compound; symmetry; method; hot-electron lifetime at 2 eV (G0W0) [fs]; G₀W₀ IMFP for 2 eV electrons [nm]; G₀W₀ IMFP for 5 eV electrons [nm]; G0W0 hole lifetime at 2 eV [fs]; inelastic mean free path (IMFP) of 2 eV holes from G₀W₀ [nm]
orthorhombic Au4In3Sn; Pmm2, No. 25; G₀W₀@r2SCAN; 14.8; 16.8; 3.1; 15.1; 13.4